DFT results

TASK gives the (100) surface of InAlSe2 (space group C2/c) (12.0 Å film) an ionization potential of 5.48 eV.

r2SCAN+D3(BJ) gives a 2D sheet of yttrium iodide (space group No. 148) (1 layer) an ionization potential of 6.85 eV.

HISS+SOC predicts that BiSr$_4$Te$_2$Br(100) (space group No. 139) (16.4 Å film) has an ionization potential of 3.61 eV.

HSE06 hybrid DFT gives VAgF$_6$(100) (space group No. 12) (11.8 Å film) an ionization potential of 8.53 eV.

HSE06 hybrid DFT predicts that double perovskite MnCoY$_2$O$_6$(010) (11.1 Å film) has an ionization potential of 6.17 eV.

HSE06 hybrid DFT gives a sheet of InPbClI2 (space group Cmcm) (1 layer) an ionization potential of 5.94 eV.

r2SCAN+D3(BJ) gives a 2D sheet of Zr$_3$S$_2$Se$_3$Te (space group No. 8) (2 layers) an ionization potential of 5.40 eV.

r2SCAN meta-GGA gives In$_2$Ba$_3$O$_4$S$_2$(101) (space group No. 139) (4.2 Å film) an ionization potential of 5.02 eV.

rVV10 predicts that a 2D sheet of silicon monosulfide (space group No. 36) (1 layer) has an ionization potential of 5.14 eV.

DFT (PBEsol) predicts that Se substituting for P in a sheet of CaPS3 (1 in 6) (remark: doubtful: the cell's symmetry or starting geometry may have kept it from a lower structure) has an ionization potential of 5.88 eV.

TM gives the (010) surface of Ba2HfOS3 (space group Immm) (7.5 Å film) an ionization potential of 3.87 eV.

HSE06 hybrid DFT gives cuprous oxide(101) (space group No. 96) (7.0 Å film) (remark: doubtful: the cells may differ in a second way, such as a distortion that only some of them made, so their differences needn't come from the stated change) an ionization potential of 5.67 eV. In the lab, Cu2O (Pn-3m) shows an ionisation energy of 5.15 eV (photoemission threshold).

DFT (PBEsol) predicts that CdTlSb(010) (space group No. 62) (9.9 Å film) has an ionization potential of 4.08 eV.

r2SCAN meta-GGA gives the (11-20) surface of Pb3Sn2Se4Te (space group R3m) (4.3 Å film) an ionization potential of 4.83 eV.

HSE06 hybrid DFT gives Al$_3$Ga$_2$As$_3$Sb$_2$(100) (space group No. 44) (8.3 Å film) an ionization potential of 5.20 eV.

HSE12s gives Al$_4$InAs$_3$Sb$_2$(100) (space group No. 44) (8.4 Å film) an ionization potential of 5.29 eV.